Calculated properties

When SnO2 (P42/mnm) with Mo on 6.25% of the Sn sites (1.7×10²¹ cm⁻³) (periodic array of neutral dopants, at the undoped r2SCAN lattice, no spin-orbit coupling) is calculated with LAK on r2SCAN geometries (remark: not checked against measurements), the calculated mean energy of the lowest majority-spin Mo d level in the gap (above the valence band edge) is 1.23 eV, the calculated bottom of the lowest majority-spin Mo d level in the gap (above the valence band edge) is 1.16 eV, the calculated top of the lowest majority-spin Mo d level in the gap (above the valence band edge) is 1.29 eV, the filling of the lowest majority-spin Mo d level in the gap is 100 % and the share on Mo of the lowest majority-spin Mo d level in the gap is 77 %.
We ran DFT-r2SCAN on β-Ga₂O₃:Mo (C2/m, [Mo] = 6.3×10²⁰ cm⁻³, on 1.67% of Ga sites) (periodic array of neutral dopants, site beside 6 O, at the undoped r2SCAN lattice, no spin-orbit coupling) (remark: not checked against measurements) and found that its calculated mean energy of the lowest majority-spin Mo d level in the gap (above the valence band edge) is 2.27 eV, its calculated bottom of the lowest majority-spin Mo d level in the gap (above the valence band edge) is 2.27 eV, its calculated top of the lowest majority-spin Mo d level in the gap (above the valence band edge) is 2.27 eV, its filling of the lowest majority-spin Mo d level in the gap is 100 % and its share on Mo of the lowest majority-spin Mo d level in the gap is 82 %.